Simulation summary

[DD-RSH-CAM] WZ aluminium arsenide, Ti_Al center: transition level above valence band (+1/0) = 0.39 eV, transition level below conduction band (+1/0) = 2.14 eV, transition level above valence band (0/-1) = 1.60 eV, transition level below conduction band (0/-1) = 0.94 eV
[r2SCAN with HSE06 band edges] bixbyite In2O3 in Ia-3, Hf on In's site, site 24d at 0.28 0 0.25 (remark: further charges may be stable; Its formation energy is below zero at every Fermi level, so either the crystal takes up this defect in bulk, or a competing phase that would limit it isn't listed): transition level above valence band (+1/0) = 2.57 eV